Relaxed structures from a DFT study of randomly placed I atoms on Ir sites in Ir (Fm-3m); 5.8 per 100 lattice sites

They can include metastable forms, forms that only their symmetry keeps from distorting, and reference structures, such as a clean host or a free molecule. Many lattices were held, and may come from another functional. Learned potentials proposed many of the starting structures, and made any amorphous part.

A periodic cell (12 I and 196 Ir atoms), relaxed in PBEsol with the lattice free:
208
Lattice="3.876 -9.6829 9.689 3.8711 -7.7548 -11.6331 13.561 5.8135 0.0057" pbc="T T T"
Ir 7.733 -5.869 -9.767
Ir 9.773 -3.954 -9.794
Ir 5.762 -7.771 -9.736
Ir 11.659 -5.83 -9.694
Ir 17.431 -3.885 -9.685
Ir 13.57 -3.935 -9.65
Ir 15.558 -1.96 -9.626
Ir 9.628 -9.676 -7.83
Ir 11.69 -7.779 -7.817
Ir 7.671 -7.733 -7.831
Ir 5.75 -5.846 -7.823
Ir 9.755 -5.816 -7.802
Ir 17.426 -5.834 -7.764
Ir 11.675 -3.933 -7.768
Ir 15.487 -3.913 -7.791
Ir 13.556 -1.949 -7.766
Ir 5.799 -9.684 -7.742
Ir 3.878 -7.77 -7.741
Ir 13.59 -5.853 -7.733
I 7.684 -4.089 -7.673
Ir 15.516 -0.003 -7.717
Ir 5.788 -11.702 -5.891
Ir 7.728 -9.743 -5.861
Ir 5.806 -7.736 -5.866
Ir 17.456 -7.726 -5.851
Ir 3.913 -5.819 -5.853
Ir 17.397 -3.893 -5.875
Ir 15.496 -1.996 -5.868
Ir 9.648 -11.629 -5.758
Ir 11.626 -9.659 -5.773
Ir 13.549 -7.755 -5.826
I 9.665 -7.749 -5.828
Ir 7.697 -5.849 -5.761
Ir 11.69 -5.766 -5.811
Ir 15.494 -5.816 -5.815
Ir 13.601 -3.88 -5.815
Ir 5.743 -3.824 -5.767
Ir 11.711 -1.988 -5.759
Ir 13.547 -0.007 -5.838
Ir 9.733 -3.929 -5.718
Ir 7.703 -1.894 -5.698
Ir 9.684 -13.611 -3.894
Ir 7.745 -11.682 -3.885
Ir 15.559 -11.633 -3.895
I 5.83 -9.721 -3.893
Ir 13.55 -9.626 -3.857
Ir 17.436 -9.622 -3.947
Ir 3.866 -7.751 -3.876
Ir 15.478 -7.754 -3.875
Ir 11.634 -7.705 -3.86
Ir 19.385 -7.747 -3.909
Ir 17.396 -5.862 -3.896
Ir 5.789 -5.834 -3.882
Ir 13.572 -5.803 -3.882
Ir 7.73 -3.907 -3.909
Ir 15.53 -3.871 -3.917
Ir 3.886 -3.826 -3.851
Ir 5.748 -1.895 -3.883
Ir 9.732 -1.933 -3.909
Ir 11.637 0 -3.89
Ir 7.732 0.063 -3.885
Ir 13.514 1.995 -3.871
Ir 11.572 -11.634 -3.832
Ir 9.649 -9.733 -3.832
Ir 7.742 -7.715 -3.794
Ir 9.706 -5.768 -3.778
Ir 11.636 -3.897 -3.839
Ir 13.55 -1.993 -3.848
I 15.455 0.061 -3.841
Ir 7.728 -13.576 -1.973
Ir 11.62 -13.637 -1.984
Ir 15.493 -13.618 -1.975
Ir 9.58 -11.669 -1.963
Ir 13.629 -11.644 -2.001
Ir 15.457 -9.673 -1.996
Ir 11.62 -9.622 -1.981
Ir 19.409 -9.643 -1.953
Ir 17.484 -7.772 -1.993
Ir 13.521 -7.674 -1.962
Ir 15.504 -5.76 -1.991
Ir 9.657 -15.518 -1.95
Ir 5.82 -11.677 -1.896
I 17.545 -11.649 -1.894
Ir 7.787 -9.675 -1.877
Ir 5.808 -7.706 -1.865
Ir 9.683 -7.733 -1.938
Ir 3.955 -5.832 -1.928
Ir 7.74 -5.785 -1.917
Ir 11.64 -5.826 -1.921
Ir 5.774 -3.905 -1.932
Ir 9.732 -3.889 -1.901
Ir 13.555 -3.888 -1.923
Ir 17.409 -3.893 -1.885
Ir 1.94 -3.733 -1.944
Ir 15.501 -2.082 -1.928
I 7.759 -1.969 -1.916
Ir 3.883 -1.908 -1.935
Ir 11.608 -1.935 -1.944
Ir 13.445 -0.009 -1.935
Ir 5.76 0.056 -1.942
Ir 9.749 0.053 -1.939
Ir 11.641 1.967 -1.942
Ir 13.547 3.892 -1.94
I 11.512 -11.571 -0.221
I 15.572 -7.7 -0.064
Ir 7.718 -15.521 -0.011
Ir 9.569 -13.593 -0.043
Ir 7.739 -11.626 0.007
Ir 15.49 -11.61 -0.028
Ir 5.845 -9.693 -0.004
Ir 9.662 -9.628 0.049
Ir 13.556 -9.618 -0.03
Ir 3.917 -7.805 0.012
Ir 19.365 -7.758 0.032
Ir 7.73 -7.743 -0.009
Ir 11.633 -7.743 0.018
Ir 5.808 -5.805 0.04
Ir 9.695 -5.809 0.003
Ir 13.518 -5.778 0.023
Ir 17.491 -5.767 0.024
Ir 11.622 -3.879 -0.009
Ir 3.876 -3.831 -0.017
Ir 13.522 -1.987 0.003
Ir 1.919 -1.928 0.02
Ir 5.776 -1.909 0.033
Ir 9.763 -1.935 0.041
Ir 3.854 -0.019 -0.027
Ir 11.634 0.002 0.031
I 15.463 0.009 -0.042
Ir 7.76 0.062 0.007
Ir 5.789 1.88 -0.004
Ir 9.701 1.949 -0.01
Ir 13.544 1.962 0.007
Ir 11.647 3.853 -0.009
Ir 17.502 -9.675 0.063
Ir 7.753 -3.914 0.069
Ir 15.483 -3.897 0.058
Ir 7.745 -13.564 1.938
Ir 5.83 -11.591 1.93
Ir 5.809 -7.761 1.949
Ir 9.665 -7.735 1.93
Ir 7.754 -5.882 1.916
Ir 5.738 -3.897 1.865
Ir 9.749 -3.876 1.913
Ir 13.577 -3.883 1.931
Ir 17.446 -3.872 1.95
Ir 3.829 -1.925 1.939
Ir 7.775 -1.877 1.862
Ir 5.814 0.001 1.937
Ir 9.722 0.031 1.891
Ir 11.63 1.938 1.935
Ir 9.588 -11.578 1.986
Ir 7.722 -9.654 1.953
Ir 11.568 -9.593 1.992
Ir 15.542 -9.645 1.968
Ir 13.52 -7.738 1.995
Ir 17.51 -7.712 2.018
Ir 3.891 -5.832 1.972
Ir 11.627 -5.81 1.952
Ir 15.499 -5.767 1.999
Ir 1.936 -3.828 1.987
Ir 15.498 -1.991 1.99
Ir 11.656 -1.943 1.962
Ir 13.522 -0.006 1.982
I 13.712 -11.492 2.059
Ir 9.705 -5.876 3.839
Ir 11.666 -3.864 3.825
I 7.59 -3.821 3.772
Ir 9.743 -1.852 3.827
Ir 15.505 -0.027 3.83
Ir 5.849 -13.508 3.86
Ir 7.71 -11.587 3.877
Ir 5.801 -9.677 3.879
Ir 9.667 -9.674 3.885
Ir 13.545 -9.614 3.942
Ir 3.856 -7.768 3.869
Ir 7.742 -7.737 3.879
Ir 11.614 -7.718 3.898
Ir 15.511 -7.723 3.866
Ir 5.775 -5.863 3.904
Ir 13.578 -5.807 3.883
Ir 17.436 -5.795 3.886
Ir 3.876 -3.894 3.871
Ir 15.499 -3.871 3.92
Ir 13.559 -1.931 3.881
Ir 11.624 0.026 3.891
Ir 5.809 -11.593 5.786
Ir 7.729 -9.667 5.816
Ir 5.779 -7.777 5.809
Ir 13.601 -7.756 5.817
Ir 9.684 -7.735 5.812
Ir 7.697 -5.908 5.849
Ir 11.681 -5.859 5.802
Ir 3.862 -5.831 5.806
Ir 15.488 -5.775 5.805
Ir 13.557 -3.862 5.82
Ir 17.455 -3.866 5.801
Ir 11.667 -1.881 5.798
Ir 15.495 -1.935 5.796
I 9.806 -3.943 5.922
Ir 5.786 -9.693 7.749
Ir 3.872 -7.752 7.74
Ir 7.707 -7.779 7.748
Ir 11.641 -7.776 7.742
Ir 13.571 -5.862 7.702
Ir 15.54 -3.855 7.7
Ir 9.668 -5.877 7.786
Ir 17.421 -3.867 9.682

A periodic cell (12 I and 196 Ir atoms), relaxed in PBEsol with the lattice free:
208
Lattice="3.8734 -7.7458 -11.6225 -11.6464 3.872 -7.7566 7.7579 11.6159 -3.8687" pbc="T T T"
Ir 0.015 7.719 -23.179
Ir -1.841 3.879 -21.316
Ir 0.033 5.778 -21.271
Ir -1.87 1.839 -19.401
Ir 0.059 3.88 -19.411
I -4.129 3.953 -19.445
Ir 1.953 5.819 -19.384
Ir -1.869 5.895 -19.383
Ir 0.034 7.742 -19.402
Ir -5.784 -1.961 -19.28
Ir -3.79 -0.025 -19.316
Ir 0.052 1.883 -17.45
Ir 3.792 1.961 -17.503
Ir 5.757 3.943 -17.473
I -0.028 9.675 -17.484
Ir -5.803 -3.881 -17.42
Ir -7.751 -1.933 -17.42
Ir -3.835 -1.915 -17.418
Ir -5.837 -0.033 -17.421
Ir -1.908 0.016 -17.409
Ir -3.901 1.848 -17.371
I -1.801 3.825 -17.354
Ir 1.92 3.886 -17.432
Ir 3.864 5.798 -17.44
Ir -3.93 5.895 -17.386
Ir 0.048 5.891 -17.432
Ir -1.985 7.708 -17.412
Ir 2.026 7.711 -17.415
Ir -3.857 -3.879 -15.503
Ir -5.76 -1.95 -15.536
Ir -1.988 -1.89 -15.497
Ir 1.921 -1.907 -15.524
Ir -7.761 0.013 -15.518
Ir -3.89 -0.002 -15.468
Ir -0.029 -0.022 -15.517
Ir 3.793 -0.025 -15.517
Ir -5.811 1.928 -15.469
Ir 1.924 1.939 -15.508
Ir 3.814 3.942 -15.518
Ir -5.821 5.816 -15.485
Ir 1.92 5.831 -15.478
Ir 5.805 5.802 -15.477
Ir -1.951 5.859 -15.45
Ir 3.862 7.735 -15.458
Ir -3.888 7.769 -15.485
Ir 1.987 9.666 -15.451
I -0.04 -3.858 -15.425
Ir -1.943 1.89 -15.437
I 5.665 1.958 -15.351
Ir -3.9 3.88 -15.424
Ir 0.05 3.885 -15.436
Ir 7.781 3.941 -15.444
Ir 0.006 7.71 -15.438
Ir -1.99 9.672 -15.446
Ir 5.795 -0.094 -13.656
Ir -3.899 -1.938 -13.551
Ir 3.767 -1.946 -13.577
Ir -5.737 0.016 -13.552
Ir 1.837 0.02 -13.614
Ir -3.836 1.945 -13.563
Ir -5.843 3.878 -13.551
Ir -1.954 3.877 -13.571
Ir 9.721 3.906 -13.552
Ir -5.733 7.725 -13.575
Ir 5.788 7.742 -13.553
Ir 0.001 9.688 -13.582
Ir -0.017 -5.888 -13.512
Ir -2.004 -3.877 -13.513
Ir 1.91 -3.842 -13.496
Ir -0.043 -1.873 -13.494
Ir -1.941 -0.012 -13.525
Ir -7.71 1.847 -13.538
Ir -0.008 1.939 -13.543
Ir 3.773 1.991 -13.528
Ir 7.85 2.01 -13.545
Ir 1.921 3.896 -13.538
Ir 5.812 3.953 -13.512
Ir -3.859 5.797 -13.547
Ir -0.013 5.799 -13.527
Ir 3.86 5.814 -13.542
Ir 7.696 5.841 -13.534
Ir 1.935 7.743 -13.549
Ir -1.943 7.759 -13.54
Ir -3.907 9.634 -13.544
Ir 3.905 9.655 -13.538
Ir -1.998 11.55 -13.539
Ir -5.754 1.934 -11.68
Ir 9.635 5.822 -11.661
Ir -0.052 -3.888 -11.628
Ir 1.858 -1.976 -11.591
Ir -1.955 -1.942 -11.614
Ir -7.762 -0.023 -11.627
Ir -3.864 -0.009 -11.616
Ir -0.007 0.023 -11.591
I 3.871 0.021 -11.587
Ir -9.758 1.882 -11.633
Ir -1.951 1.94 -11.619
Ir 1.857 1.987 -11.599
Ir 5.809 2.099 -11.617
Ir -7.698 3.915 -11.648
Ir -3.867 3.872 -11.635
Ir -0.038 3.891 -11.63
Ir 3.819 3.886 -11.611
Ir 7.789 3.896 -11.61
Ir -5.787 5.797 -11.63
Ir -1.937 5.804 -11.63
Ir 1.919 5.812 -11.62
Ir 5.806 5.826 -11.602
Ir -3.865 7.732 -11.623
Ir -0.005 7.741 -11.637
Ir 3.852 7.74 -11.623
Ir 7.739 7.735 -11.631
Ir -5.714 9.669 -11.577
Ir -1.932 9.663 -11.632
Ir 1.922 9.667 -11.627
Ir -3.837 11.617 -11.625
Ir -0.011 11.568 -11.594
Ir -1.968 13.548 -11.58
Ir 1.913 -5.788 -11.536
Ir 3.831 -3.837 -11.498
Ir 5.821 -2.034 -11.52
Ir 1.899 -3.88 -9.67
Ir -0.032 -1.947 -9.687
Ir -5.782 -0.054 -9.693
Ir -1.972 -0.002 -9.711
I -7.721 1.944 -9.679
Ir -3.898 1.933 -9.698
Ir -0.033 1.933 -9.697
Ir 3.871 1.973 -9.662
Ir -9.7 3.892 -9.702
Ir -5.727 3.902 -9.69
Ir -1.954 3.862 -9.696
Ir 1.907 3.902 -9.698
Ir 5.797 3.918 -9.673
Ir -7.718 5.728 -9.672
Ir -3.851 5.813 -9.703
Ir -0.042 5.805 -9.725
Ir 3.871 5.787 -9.702
Ir 7.785 5.817 -9.694
Ir -5.791 7.698 -9.708
Ir -1.946 7.727 -9.712
Ir 1.911 7.74 -9.723
Ir 5.784 7.711 -9.712
Ir -7.61 9.67 -9.713
Ir -3.836 9.669 -9.665
Ir -0.034 9.652 -9.708
Ir 3.851 9.7 -9.705
Ir -1.913 11.61 -9.712
Ir 1.916 11.605 -9.707
Ir -0.007 13.549 -9.705
Ir 3.862 -1.931 -9.62
Ir 1.862 -0.003 -9.617
Ir 5.867 0.013 -9.541
Ir 3.847 7.728 -7.887
Ir -1.976 -1.95 -7.768
Ir 1.906 -1.974 -7.772
Ir -3.894 -0.035 -7.784
Ir -0.089 0.002 -7.778
Ir 3.887 0.004 -7.774
Ir -1.965 1.929 -7.78
Ir 1.909 1.974 -7.8
Ir -0.016 3.864 -7.801
Ir 3.872 3.868 -7.77
Ir -5.809 5.804 -7.752
Ir -1.957 5.807 -7.781
Ir 1.855 5.797 -7.829
Ir 5.868 5.826 -7.797
Ir -3.847 7.729 -7.787
Ir -0.039 7.743 -7.794
Ir -1.951 9.679 -7.793
Ir 1.853 9.693 -7.816
Ir 5.848 9.674 -7.809
Ir -0.039 11.601 -7.767
Ir 3.836 11.662 -7.801
Ir 1.884 13.517 -7.781
Ir -5.787 1.933 -7.733
Ir -7.766 3.906 -7.727
Ir -3.883 3.865 -7.744
Ir 7.758 7.739 -7.748
Ir -0.103 -1.994 -5.874
Ir -1.944 -0.021 -5.856
Ir -3.892 1.891 -5.896
Ir -1.965 3.892 -5.913
Ir -3.881 5.848 -5.884
Ir -0.042 5.799 -5.874
Ir 1.791 7.741 -5.891
I 3.935 9.484 -5.942
Ir 1.887 -3.814 -5.819
I 2.01 -0.043 -5.83
Ir -0.088 1.953 -5.833
Ir 3.952 2.032 -5.846
Ir 1.869 3.798 -5.83
Ir -5.859 3.868 -5.847
I 3.806 5.808 -5.823
Ir -1.941 7.728 -5.835
Ir 5.964 7.746 -5.789
Ir 7.792 9.723 -5.791
Ir 5.766 11.568 -5.751
Ir -1.999 1.886 -3.959
Ir -0.105 3.89 -3.995
Ir -0.031 -0.066 -3.895
Ir 1.959 1.947 -3.929
Ir 3.958 3.817 -3.895
Ir 1.837 5.834 -3.927
Ir 4.009 7.721 -3.763
Ir 5.907 9.691 -3.792
I -0.152 1.9 -2.032
I 2.108 4.041 -1.921

A periodic cell (12 I and 196 Ir atoms), relaxed in PBEsol with the lattice free:
208
Lattice="0.011 11.6243 -7.7527 0.0046 -7.7492 -11.6284 -15.506 -0.0073 0.011" pbc="T T T"
Ir -15.406 3.836 -19.345
Ir -3.966 3.807 -19.322
Ir -11.579 1.929 -17.492
Ir -7.743 1.941 -17.476
Ir -0.025 1.922 -17.503
Ir -5.814 3.813 -17.453
Ir -13.536 3.918 -17.456
Ir -3.849 1.918 -17.441
Ir -9.686 3.832 -17.388
Ir -1.921 3.818 -17.405
Ir -7.715 0.088 -15.562
Ir -13.552 -1.926 -15.492
Ir -11.629 -0.018 -15.499
Ir -3.85 -0.015 -15.507
Ir 0.006 -0.025 -15.499
Ir -9.721 1.884 -15.492
Ir -5.761 1.948 -15.51
Ir -1.882 1.884 -15.484
I -13.604 1.989 -15.503
Ir -7.751 3.807 -15.519
Ir -3.793 3.803 -15.521
Ir -11.603 3.926 -15.506
Ir -0.048 3.919 -15.506
Ir -13.573 5.815 -15.463
Ir -9.66 5.845 -15.532
Ir -1.952 5.831 -15.511
I -5.825 5.798 -15.37
Ir -9.7 3.882 -13.701
Ir -13.55 -3.855 -13.571
Ir -9.737 -3.916 -13.57
Ir -1.866 -3.828 -13.561
Ir -15.48 -1.942 -13.556
Ir -5.75 0.027 -13.599
Ir -1.92 0 -13.563
Ir -11.61 1.905 -13.55
Ir -7.722 1.871 -13.598
Ir -3.816 1.942 -13.559
Ir -1.901 3.873 -13.578
Ir 0.003 5.827 -13.57
Ir -11.646 5.854 -13.605
Ir -5.823 -3.915 -13.518
Ir -11.67 -1.947 -13.503
Ir -3.867 -1.875 -13.516
Ir -13.572 -0.064 -13.504
Ir -9.715 0.05 -13.523
Ir -0.04 1.927 -13.503
Ir -5.729 3.819 -13.545
Ir -13.604 3.922 -13.539
Ir -3.772 5.8 -13.516
Ir -7.787 5.905 -13.548
Ir -9.759 7.728 -13.548
I -7.664 -1.996 -13.423
I -9.748 -5.875 -11.657
I -7.932 3.884 -11.747
Ir -3.793 3.875 -11.663
Ir -5.75 5.895 -11.67
Ir -13.553 -5.798 -11.64
Ir -5.821 -5.834 -11.586
Ir -15.426 -3.828 -11.606
Ir -11.685 -3.831 -11.601
Ir -3.906 -3.829 -11.646
Ir -13.584 -1.92 -11.561
Ir -9.754 -1.939 -11.577
Ir -5.738 -1.866 -11.559
Ir -1.919 -1.934 -11.62
Ir -11.664 -0.017 -11.607
Ir -7.719 0.022 -11.573
Ir -3.811 -0.002 -11.598
Ir -0.01 -0.027 -11.621
Ir -9.674 1.818 -11.572
Ir -5.74 1.832 -11.643
Ir -13.62 1.881 -11.624
Ir -1.923 1.93 -11.601
I -11.636 3.849 -11.603
Ir -15.487 3.87 -11.609
Ir -1.884 5.82 -11.607
Ir -13.617 5.873 -11.603
Ir -9.721 5.931 -11.579
Ir -7.726 7.719 -11.559
Ir -11.665 7.758 -11.616
Ir -3.823 7.76 -11.628
Ir 0 7.77 -11.64
I -1.901 -5.675 -11.51
Ir -7.747 -3.9 -11.545
Ir -7.741 -5.857 -9.675
Ir -3.893 -5.825 -9.681
Ir -13.575 -3.876 -9.673
Ir -5.787 -3.829 -9.734
Ir -15.494 -1.931 -9.658
Ir -11.678 -1.934 -9.671
Ir -7.75 -1.925 -9.679
Ir -3.811 -1.917 -9.678
Ir -13.581 0.003 -9.664
Ir -9.719 -0.028 -9.661
Ir -5.792 0.014 -9.667
Ir -1.887 -0.01 -9.674
Ir -7.768 1.89 -9.652
Ir -3.797 1.885 -9.692
Ir 0.004 1.938 -9.691
Ir -1.921 3.88 -9.695
Ir -0.003 5.822 -9.696
Ir -3.804 5.87 -9.703
Ir -13.554 7.734 -9.682
Ir -5.818 7.719 -9.684
Ir -9.714 7.773 -9.657
Ir -1.891 7.77 -9.688
Ir -15.451 9.643 -9.671
Ir -3.875 9.625 -9.654
Ir -11.647 9.674 -9.666
Ir -7.749 9.674 -9.699
Ir -15.451 -5.819 -9.639
Ir -11.676 -5.791 -9.631
Ir -9.717 -3.817 -9.647
Ir -1.912 -3.819 -9.623
Ir -11.64 1.878 -9.636
Ir -13.611 3.867 -9.641
I -5.658 3.869 -9.6
Ir -11.634 5.864 -9.622
Ir -7.787 5.869 -9.607
Ir -9.686 3.872 -9.544
Ir -11.649 -3.859 -7.759
Ir -7.805 -3.847 -7.822
Ir -3.802 -3.823 -7.753
Ir -5.736 -1.965 -7.814
Ir -9.774 -1.915 -7.766
Ir -7.755 0.013 -7.766
Ir -3.844 -0.014 -7.763
Ir -9.713 1.897 -7.752
Ir -1.907 1.936 -7.751
Ir -11.659 3.859 -7.751
Ir 0.008 3.875 -7.772
Ir -13.592 5.789 -7.777
Ir -1.913 5.824 -7.758
Ir -3.859 7.757 -7.765
Ir -5.809 9.62 -7.772
Ir -9.667 9.725 -7.787
Ir -11.676 11.578 -7.757
Ir -7.691 11.573 -7.753
Ir -15.496 -3.876 -7.721
Ir -13.572 -1.947 -7.736
Ir -1.895 -1.894 -7.731
Ir -15.495 0.001 -7.732
Ir -11.653 -0.023 -7.717
Ir -13.571 1.923 -7.748
Ir -5.812 1.885 -7.708
Ir -7.801 3.856 -7.708
Ir -3.802 3.869 -7.682
Ir -9.701 5.814 -7.72
Ir -5.787 5.855 -7.727
Ir -15.495 7.736 -7.748
Ir -11.629 7.774 -7.738
Ir -7.744 7.772 -7.739
Ir -13.563 9.645 -7.737
Ir -1.942 9.646 -7.728
Ir -3.847 1.908 -5.862
Ir -5.852 3.858 -5.879
Ir -1.856 3.892 -5.877
Ir -11.704 5.797 -5.871
Ir -3.843 5.863 -5.873
Ir -13.57 7.694 -5.861
Ir -9.673 7.804 -5.87
Ir -13.575 -3.868 -5.799
Ir -1.921 -3.876 -5.83
Ir -5.741 -3.831 -5.78
Ir -15.489 -1.941 -5.815
Ir -11.636 -1.941 -5.796
I -7.737 -1.919 -5.848
Ir -3.867 -1.926 -5.825
Ir -13.549 -0.006 -5.832
Ir -9.758 0.024 -5.801
Ir -5.783 -0.008 -5.831
Ir -1.916 0.003 -5.812
Ir -15.481 1.938 -5.825
Ir -11.66 1.941 -5.809
Ir -7.765 1.877 -5.818
Ir -9.71 3.795 -5.838
Ir -13.573 3.866 -5.828
Ir -15.484 5.806 -5.811
Ir -7.692 5.817 -5.848
Ir -1.921 7.733 -5.801
Ir -5.788 7.773 -5.802
I -9.765 5.797 -4.08
Ir -1.927 -1.99 -3.94
Ir -13.566 -1.942 -3.872
Ir -15.427 -0.016 -3.921
Ir -11.649 -0.009 -3.874
Ir -3.917 0.012 -3.932
Ir -13.585 1.921 -3.921
Ir -9.702 1.927 -3.856
Ir -5.832 1.863 -3.937
Ir -1.865 1.956 -3.934
Ir -11.679 3.817 -3.879
Ir -7.695 3.772 -3.933
Ir 0.004 3.89 -3.896
Ir -5.801 5.847 -3.935
Ir -1.901 5.854 -3.903
Ir -9.749 -1.971 -3.84
Ir -5.77 -1.934 -3.797
Ir -7.78 -0.003 -3.835
I -3.824 3.882 -3.796
I -1.967 -0.078 -2.108
Ir -9.696 -0.047 -1.983
Ir -11.708 1.913 -1.99
Ir -7.709 1.946 -1.96
Ir -15.396 1.975 -1.967
Ir -13.582 -0.015 -1.938
Ir -5.814 -0.017 -1.936
Ir -3.944 1.884 -1.9
